Simulation summary

1. O vacancy with 2 Al substituting for 2 neighboring Hf near the a-HfO<sub>2</sub>/a-InGaZnO<sub>4</sub> interface, 5.7 Å from interface 1 on the amorphous HfO<sub>2</sub> side: HISS (remark: one site in one model; a lower structure may be missing; includes a wider rearrangement of the stack; a hybrid's energy for a metal is a doubtful reference; not checked against measurements) passivation reaction energy (negative if exothermic) exchanging atoms with fcc Al and hcp Hf (Fermi level at mid-gap of amorphous InGaZnO4) 6.44 eV